{"formula": "Ga-adatom-stabilized clean GaN(000-1)-(2×2) surface", "case": "reaction GeH4(g) → GeH3* + H* (dissociative adsorption; GeH3 goes to the Ga adatom and H to the N rest atom) at an adatom and the nearest rest atom (bare Ga and bare N), in-plane supercell area 1.05 nm²", "xc": "rev-vdW-DF2//r2SCAN+rVV10", "remark": "not checked against measurements", "ΔE_ads before reaction (negative if bound) [eV]": -0.41, "reaction energy ΔE, separated reactants → product [eV]": -3.01}
{"formula": "gas-phase reaction Hf(OEt)4 + H2O → Hf(OH)(OEt)3 + EtOH", "xc": "ωB97M-V//PBE0-D3(BJ)", "remark": "not checked against measurements", "reaction enthalpy ΔH_r at T = 298 K [kJ mol⁻¹]": 8.6, "reaction Gibbs free energy at 298 K and 1 bar [kJ mol⁻¹]": 5, "reaction Gibbs free energy at 500 K and 1 bar [kJ mol⁻¹]": -1, "reaction Gibbs free energy at 700 K and 1 bar [kJ mol⁻¹]": -7}
{"formula": "the gas-phase dissociative ionization e⁻ + SiOCl → SiCl⁺ + O + 2 e⁻", "xc": "CCSD(T)//ωB97X-D3(BJ)", "remark": "not checked against measurements", "thermochemical reaction threshold ΔE(0 K) [eV]": 12.86}
{"formula": "ZnO", "sg": "P6_3mc, hexagonal", "case": "Mg replacing Zn at the I_1 fault, (0001) plane,, charge state 0", "xc": "DFT-r2SCAN", "remark": "not checked against measurements", "segregation energy at the site closest to the fault plane (negative = bound) [eV]": 0.005, "E_seg at the most stable site near the fault, negative for binding [eV]": 0.000, "Δγ per 1% of sites (dilute random solution estimate) [mJ/m²]": 0.4}
{"formula": "gaseous SiCl2I", "case": "name: dichloroiodosilyl radical", "xc": "ωB97M-V without VV10//ωB97X-D3(BJ)", "remark": "not checked against measurements", "orientationally averaged static electronic polarizability [Å³]": 13.7}
{"formula": "a free-standing (100) film of 6 cation layers cut from β (C2/m) Ga2O3", "case": "indexed on a 12.2 × 3.0 × 5.8 Å cell, 2×1 cell, with 1 H2O taken up on each face per 35 Å² cell", "xc": "one-shot HSE06 on r2SCAN+rVV10 orbitals and geometries", "remark": "not checked against measurements; sensitive to the arrangement of H; the k-mesh can miss a band edge", "ionisation potential averaged over the two faces [eV]": 7.41, "electron affinity averaged over both surfaces [eV]": 3.27, "calculated VBM–CBM gap (counting any surface states) [eV]": 4.1}
{"formula": "underdense amorphous InGaZnO4 of density 4.75 g/cm³", "case": "O atom (bonded to 2 In and 1 Ga; to 2 In, 1 Ga and 1 Zn without the defect; 3.21 Å from the defect) at an O vacancy holding one H (charge -1; as H on metal; the missing O was bonded to 1 In and 3 Zn; nearest metals Zn at 1.7 Å, In at 2.0 Å, Zn at 2.3 Å, Zn at 3.1 Å and Zn at 3.2 Å)", "xc": "LAK on r2SCAN geometries", "remark": "such values missed their lab check; a learned potential made the glass; it may ionize in a larger cell; metals trap two of the electrons, and in HSE06 such forms are almost never as stable as charge +1", "¹⁷O quadrupolar coupling constant C_Q [MHz]": 4.38}
{"formula": "interstitial O in amorphous In-Zn-O with an In/Zn atomic ratio of 5/1", "case": "at a site where it rests at charge 0 as a peroxide ion, with O bonded to In at 2.11 Å, In at 2.27 Å, and O bonded to Zn at 2.15 Å, In at 2.23 Å, In at 2.23 Å, Fermi level at the conduction band minimum, against ½O2", "xc": "DFT-HSE06", "remark": "a learned potential made the glass; not checked against measurements, and a related check on crystals missed; a single hole may be bound too weakly; one site in one model", "E_f (q = -1) [eV]": 0.87}
{"formula": "(101)-oriented α-cristobalite SiO2 with a single-silanol surface concentration of 4.9 × 10¹⁴ cm⁻²", "case": "Cl atom (bonded to Mo; one of 4 alike) of intact adsorbed MoOCl4, adsorption density 0.61 nm⁻²", "xc": "HSE06 ΔSCF on r2SCAN+rVV10 geometries", "remark": "its lab check passed, but had no case like this", "Cl 2p3/2 binding energy (referenced to the vacuum level of the adsorbate-free surface, calibrated to one measured line) [eV]": 204.78}
{"formula": "β-Si3N4(0001) with 6.0 OH and 6.0 NH per nm²", "case": "reaction O-H* + HfCl4 → O-HfCl3* + HCl at a full inhibitor layer of bis(dimethylamino)dimethylsilane (bound by SiMe2(NMe2)2 + H* → SiC4H12N* + C2H7N; 2.0 per nm²), 1.50 nm² cell", "xc": "ωB97M-V//r2SCAN+rVV10", "remark": "not checked against measurements; the slab has a lower form", "ΔE‡ relative to the separated reactants [eV]": 0.39, "energy barrier with respect to the adsorbed state [eV]": 1.36, "transition-state energy difference between the inhibited and uninhibited surfaces (inhibited − uninhibited, each at its best site) [eV]": 0.41, "reaction energy from the separated reactants to the adsorbed products [eV]": 0.28, "E(separated products) − E(separated reactants) [eV]": 0.40}
{"formula": "abstraction reaction TaBr5 + SiCl3 → TaBr4 + SiBrCl3 in the gas phase", "xc": "CCSD(T)//ωB97X-D3(BJ)", "remark": "the same calculation in ωB97M-V missed its lab check on transition metals' reaction enthalpies; strong spin-orbit coupling is left out", "enthalpy change of the reaction at 298 K [kJ mol⁻¹]": -111.7}
{"formula": "an O vacancy near the interface of monoclinic HfO2(001) on amorphous SiO2", "case": "1.7 Å into the monoclinic HfO2 from interface 2, at a site bonded to 3 Hf", "xc": "DFT-HSE06", "remark": "one site in one model; this method missed its lab check", "isotropic hyperfine coupling constant A_iso of the 177Hf nucleus with the most spin density, charge state -1 [MHz]": 9.6}
{"formula": "lanthanum-doped HfO2 in the polar Pca2_1 phase, La on 18.8% of cation sites with compensating V_O on 4.69% of O sites", "case": "fully relaxed, single Hf26La6O61 SQS", "xc": "r2SCAN+rVV10", "remark": "not checked against measurements; the polar phase is strongly distorted", "bulk modulus (Voigt–Reuss–Hill average) [GPa]": 191, "shear modulus G (VRH) [GPa]": 84}
{"formula": "In-Ga-Zn oxide (amorphous, 1:3:6 metal atomic ratio)", "case": "Zn atom (bonded to 4 O at 1.95 to 2.03 Å), sample 3, generated by quenching, no defect introduced", "xc": "LAK on r2SCAN geometries", "remark": "such values missed their lab check; a learned potential made the glass", "⁶⁷Zn quadrupolar coupling constant C_Q [MHz]": 16.0}
{"formula": "bare α-Al2O3(0001)", "case": "C atom (bonded to 3 H and C; one of 2 alike) of intact adsorbed GaEt3, coverage 0.73 per nm²", "xc": "r2SCAN ΔSCF on r2SCAN+rVV10 geometries", "remark": "not checked against measurements; at best metastable, as a reacted form is lower", "C 1s BE shift from TEGa vapor (reference atom: C bonded to 3 H and C) [eV]": -0.58, "initial-state part of the C 1s shift (relative to C bonded to 3 H and C in gaseous GaEt3) [eV]": 0.33, "final-state (screening) part of the C 1s shift (relative to C bonded to 3 H and C in gaseous GaEt3) [eV]": -0.91}
{"formula": "O-precovered Ru(0001) (0.25 ML, hcp sites, 2×2)", "case": "C atom (in C7H5O2Ru; bonded to O and Ru, and to 3 Ru of the surface; one of 2 alike) of reacted RuCpEt(CO)2 (split into C7H5O2Ru (on Ru) and C2H5 (on Ru)), adsorption density 0.99 nm⁻²", "xc": "r2SCAN ΔSCF on r2SCAN+rVV10 geometries", "remark": "its lab check passed, but had no case like this; other products may be lower", "C 1s XPS peak position on a Fermi-referenced binding-energy scale calibrated with one measured line [eV]": 285.54}
{"formula": "In-Ga-Zn oxide (amorphous, 2:1:2 metal atomic ratio)", "case": "O atom (neighbours In at 2.05 Å (which has 6 O), In at 2.14 Å (5 O), In at 2.17 Å (4 O); 2.58 Å from the defect) at an O vacancy holding two H (charge 0; as two H on metals; the missing O was bonded to 2 In and 2 Zn; nearest metals In at 2.2 Å, In at 2.2 Å, Zn at 2.6 Å, Zn at 3.1 Å and In at 3.7 Å)", "xc": "DFT-r2SCAN", "remark": "not checked against measurements; a learned potential made the glass; with the core hole its sign may differ", "O 1s binding energy shift in the initial-state approximation, relative to the O mean in the pristine film [eV]": -0.62, "initial-state O 1s core-level binding energy shift relative to the same atom in the defect-free structure [eV]": -0.69}
{"formula": "two-atom system of uncharged B and In in free space", "case": "lowest-energy electronic solution found, vs. two non-interacting atoms", "xc": "scalar-relativistic Hartree-Fock", "remark": "not checked against measurements", "V(r = 0.4 Å) [eV]": 974.0, "V(r = 0.45 Å) [eV]": 720.5, "V(r = 0.5 Å) [eV]": 546.0, "V(r = 0.6 Å) [eV]": 316.7, "V(r = 0.7 Å) [eV]": 185.3, "V(r = 0.8 Å) [eV]": 112.2}
{"formula": "SiO2 on Si0.5Ge0.5(001) strained to Si", "case": "added B atom (bonded to 2 Si at 1.97 to 2.00 Å and 1 Ge at 2.08 Å; 1.2 Å into the Si0.5Ge0.5 from the interface) at a Si dangling bond (backed by two Si and one Ge, a centre of the Pb family) with B in place of the Si (charge 0; 1.2 Å into the Si0.5Ge0.5 from the interface) in a stack", "xc": "DFT-HSE06", "remark": "one small model of the interface; the alloy is an ordered stand-in", "net charge on B from ground-state IAO population analysis [e]": -0.50}
{"formula": "aqueous cleavage of the Si-H bond of Si(SiH3)3-H (a cluster model of silicon) by water (helped by F⁻)", "case": "plus 3 explicit H2O, etchant conc. 1 M, proceeding associatively", "xc": "PBE0-D3(BJ)/SMD//B3LYP-D4", "remark": "this method missed its lab check", "Gibbs free energy of activation ΔG‡ at 25 °C for the greatest climb from the reactants or any previously reached minimum [kJ mol⁻¹]": 132.9, "log10 of the reaction rate per bond in 1/s from the Eyring equation at 25 °C with 1 M etchant": -10.5}
{"formula": "gas-phase reaction FeCp(SiH3)(CO)2 → FeCp(CO)2 + SiH3", "xc": "ωB97M-V//PBE0-D3(BJ)", "remark": "not checked against measurements; unsure, as CCSD(T) disagrees", "bond dissociation enthalpy (BDE) at 298 K [kJ mol⁻¹]": 246.8, "reaction Gibbs free energy at 298 K and 1 bar [kJ mol⁻¹]": 193, "reaction Gibbs free energy at 500 K and 1 bar [kJ mol⁻¹]": 156, "reaction Gibbs free energy at 700 K and 1 bar [kJ mol⁻¹]": 119}
{"formula": "wurtzite AlN with Ca on 8.33% of the cation sites and Zr on 8.33% of the cation sites", "case": "stress-free, one quasi-random Al40Ca4Zr4N48 cell", "xc": "r2SCAN+rVV10", "effective number of nearest neighbors of Al": 3.9, "average bond length of Al [angstrom]": 1.901, "effective number of nearest neighbors of Ca": 4.0, "average bond length of Ca [angstrom]": 2.251, "effective number of nearest neighbors of Zr": 4.1, "average bond length of Zr [angstrom]": 2.069}
{"formula": "an adlayer of atomic C on Si-terminated NbSi2(10-12)", "case": "1.53 nm² cell", "xc": "RPBE//rev-vdW-DF2", "remark": "not checked against measurements; the surface itself rearranges", "ΔE_f per adsorbate at 2.0 nm^-2 vs. CH4(g) and H2(g), mean [eV]": 2.23, "ΔE_f per adsorbate at 3.9 nm^-2 vs. CH4(g) and H2(g), mean [eV]": 2.37, "ΔE_f per adsorbate at 10.4 nm^-2 vs. CH4(g) and H2(g), mean [eV]": 2.57}
{"formula": "gas-phase dissociative ionization e⁻ + Ni(CO)3(PMe3) → Ni(CO)2(PMe3) + CO⁺ + 2 e⁻", "xc": "PBE0-D3(BJ)//ωB97X-D3(BJ)", "remark": "not checked against measurements", "thermochemical reaction threshold ΔE(0 K) [eV]": 15.29}
{"formula": "gas-phase reaction CH3CH2OH + Si(OCH3)(OSiH3)3 → Si(OH)(OSiH3)3 + CH3CH2OCH3", "case": "second reactant: a molecular model of a methoxy group; surface modeled: silica", "xc": "r2SCAN-D4//ωB97X-D3(BJ)", "remark": "not checked against measurements", "enthalpy change of the reaction at 298 K [kJ mol⁻¹]": -18.1}
{"formula": "bare Rh(111)", "case": "Cl atom (in Cl4Mo; bonded to Mo, and to 2 Rh of the surface; one of 2 alike) of the adsorbed product of the step MoCl5 → MoCl4* + Cl*, coverage 1.01 per nm²", "xc": "RPBE ΔSCF on r2SCAN+rVV10 geometries", "remark": "not checked against measurements; the product may have lower forms", "Cl 2p3/2 binding energy plus the adsorbate-free surface's work function minus the 2p3/2 binding energy of Cl bonded to H in gaseous HCl [eV]": -3.79}
{"formula": "zinc-blende GaAs", "case": "Si–Si complex (Si_As–Si_Ga), charge 0, C3v symmetry, local vibrational mode: the 2nd highest of 4, 2-fold degenerate", "xc": "PBEsol at r2SCAN's lattice", "ω_harm (64-site cell, 1 k-point) [cm^-1]": 384}
{"formula": "Ti(OMe)4 adsorbed on Si(100)-(2×1), with one H on each dimer atom", "case": "molecular adsorption, coverage 0.85 nm⁻²", "xc": "r2SCAN+rVV10", "deformation energy of the surface [eV]": 0.01, "distortion energy of the adsorbate, E_dist,ads [eV]": 0.05, "interaction energy of adsorbate and substrate frozen in their adsorbed geometries [eV]": -0.58, "nonlocal dispersion contribution to the adsorption energy [eV]": -0.39}
{"formula": "Si0.5Ge0.5(100) 2×1 with a single H bonded to each dimer atom", "case": "etch step (*Si)SiF3 + HF(g) + H2O(g) → *SiH + H2O(g) + SiF4(g) (HF breaking the last Si-Si back bond, with H2O as the proton's relay; once the site has reacted with 2 HF), Si site with initial bonds d(Si–F) = 1.58, 1.59 and 1.59 Å, d(Si–Si) = 2.33 Å, A_cell = 1.22 nm²", "xc": "transition-state theory on r2SCAN+rVV10", "remark": "this method missed its lab check on barriers; one random arrangement of the alloy", "log10 of the rate coefficient in s⁻¹ for crossing the activation barrier from the adsorbed state, 25 °C": -9.2, "log10 of the rate coefficient in s⁻¹ for crossing the activation barrier from the adsorbed state, 250 °C": -1.0, "log10 of the rate coefficient in s⁻¹ for crossing the activation barrier from the adsorbed state, 600 °C": 3.2}
{"formula": "wurtzite Al0.67Sc0.33N with Zn on 6.25% of the cation sites and compensating vacancies on 2.08% of the N sites", "case": "stress-free, one quasi-random Al29Sc16Zn3N47 cell, uniform polarization reversal through the layered hexagonal structure", "xc": "r2SCAN+rVV10", "cell volume per cation at the saddle point [Å³]": 22.32, "saddle-point c/a ratio": 1.300, "calculated VBM–CBM gap (at the transition state) [eV]": 0.7}
{"formula": "Ti3Pt5", "sg": "Ibam", "case": "r2SCAN structure, axes a < c < b", "xc": "r2SCAN + Boltzmann transport with a constant mean free path", "remark": "this method missed its lab check", "apparent carrier conc. n_Hall at 295 K (from magnitude of avg. R_H) [×10²² cm⁻³]": 3.75, "Hall mobility at 295 K normalized to a 1 nm mean free path [cm² V⁻¹ s⁻¹]": 0.805}
{"formula": "two-atom system of uncharged Ni and Br in free space", "case": "lowest-energy state found, μ > 0 for Br(δ+) polarity", "xc": "scalar-relativistic r2SCAN", "dipole moment at a separation of 0.25 Å [D]": 3.30, "dipole moment at a separation of 0.3 Å [D]": 2.97, "dipole moment at a separation of 0.35 Å [D]": 1.06, "dipole moment at a separation of 0.4 Å [D]": 1.37, "dipole moment at a separation of 0.45 Å [D]": 3.34, "dipole moment at a separation of 0.5 Å [D]": 3.03}